Simulation summary

- a single Al adatom on Cu(110) under 1.5% of biaxial compression: transition-state theory on PBEsol with r2SCAN+rVV10's prefactor (remark: not checked against measurements; the prefactor is assumed, and may be tenfold off) single-path rate of place exchange between adatom and surface atom at 25 °C 8.6e+08 s⁻¹, single-path rate of place exchange between adatom and surface atom at 100 °C 4.6e+09 s⁻¹, single-path rate of place exchange between adatom and surface atom at 250 °C 3.1e+10 s⁻¹, single-path rate of place exchange between adatom and surface atom at 400 °C 9.1e+10 s⁻¹
- zircon (ZrSiO4), zirconium-site yttrium (Y_{Zr}), charge +1, spin 1, about C1 symmetry, nucleus: O with 1 Si at 1.60 Å, 1 Zr at 2.17 Å and 1 Y at 2.34 Å, 3.15 Å from the atom with the most spin: r2SCAN on HSE06 geometries (remark: in a test radical the isotropic part was over 25% off the all-electron value) isotropic hyperfine parameter a for ¹⁷O -3.83 MHz, ¹⁷O anisotropic hfi parameter (A∥ − a)/2 -7.09 MHz